r2SCAN run on Sr2ScAlO5 (Ima2), at 600 K finished: lattice thermal conductivity = 1.9 W/(m K), isotopically pure lattice thermal conductivity = 1.9 W/(m K), lattice thermal conductivity in 100 nm grains = 1.7 W/(m K), lattice thermal diffusivity = 0.66 mm²/s, isochoric heat capacity = 2.80 MJ/(m³ K), heat capacity weighted anharmonic linewidth percent of frequency = 7.4
r2SCAN run on TlSr2NbO6 (P2_1/c), for T = 300 K finished: lattice thermal conductivity (a) = 2.8 W/(m K), lattice thermal conductivity (b) = 2.5 W/(m K), lattice thermal conductivity (c) = 2.8 W/(m K)
r2SCAN run on Ti2Se (Pnma), at 600 K (remark: metallic, and in good metals electrons carry most of the heat; the lattice part leaves out scattering by electrons, so may be too high) finished: lattice thermal conductivity (a) = 3.0 W/(m K), lattice thermal conductivity (b) = 5.5 W/(m K), lattice thermal conductivity (c) = 3.7 W/(m K)
r2SCAN+U run on CuCoGaO4 (Imma), for T = 300 K finished: lattice thermal conductivity (a) = 30 W/(m K), lattice thermal conductivity (b) = 29 W/(m K), lattice thermal conductivity (c) = 30 W/(m K)
r2SCAN run on NiAs-type MgSe (P6_3/mmc), for T = 600 K finished: lattice thermal conductivity (a) = 2.1 W/(m K), lattice thermal conductivity (b) = 2.1 W/(m K), lattice thermal conductivity (c) = 3.0 W/(m K)
r2SCAN run on Eu(SeO3)Cl (Pnma), for T = 300 K finished: lattice thermal conductivity (a) = 0.65 W/(m K), lattice thermal conductivity (b) = 1.7 W/(m K), lattice thermal conductivity (c) = 1.2 W/(m K)
r2SCAN+U run on LiCaNiF6 (P-31c), at 300 K finished: lattice thermal conductivity (a) = 3.5 W/(m K), lattice thermal conductivity (b) = 3.5 W/(m K), lattice thermal conductivity (c) = 3.5 W/(m K)
r2SCAN run on PrPS (Pnma), at 600 K finished: lattice thermal conductivity = 2.9 W/(m K), isotopically pure lattice thermal conductivity = 2.9 W/(m K), lattice thermal conductivity in 100 nm grains = 2.2 W/(m K), lattice thermal diffusivity = 1.6 mm²/s, isochoric heat capacity = 1.79 MJ/(m³ K), heat capacity weighted anharmonic linewidth percent of frequency = 2.2
r2SCAN+rVV10 run on ordered Rb0.5K0.5ZnSb (P-3m1), for T = 300 K finished: lattice thermal conductivity (a) = 3.5 W/(m K), lattice thermal conductivity (b) = 3.5 W/(m K), lattice thermal conductivity (c) = 0.91 W/(m K)
r2SCAN+rVV10 run on Ca2CuO2Br2 (I4/mmm), for T = 300 K finished: lattice thermal conductivity (a) = 4.4 W/(m K), lattice thermal conductivity (b) = 4.4 W/(m K), lattice thermal conductivity (c) = 0.69 W/(m K)
r2SCAN run on Ba7Ge(BO3)6 (R-3), at 300 K finished: lattice thermal conductivity (a) = 1.2 W/(m K), lattice thermal conductivity (b) = 1.2 W/(m K), lattice thermal conductivity (c) = 1.2 W/(m K)
r2SCAN+rVV10 run on Bi2Se2S (R3m), for T = 300 K finished: lattice thermal conductivity = 2.0 W/(m K), isotopically pure lattice thermal conductivity = 2.0 W/(m K), lattice thermal conductivity in 100 nm grains = 1.4 W/(m K), lattice thermal diffusivity = 1.4 mm²/s, isochoric heat capacity = 1.43 MJ/(m³ K), heat capacity weighted anharmonic linewidth percent of frequency = 3.6